## orthorhombic CuAuIBr (Cmme)
r²SCAN+D3 results
magnetic moment per atom: 0.00 μB/atom

## monoclinic KVSi2O6 (C2/c)
r²SCAN+U results
magnetic moment per atom: 0.20 μB/atom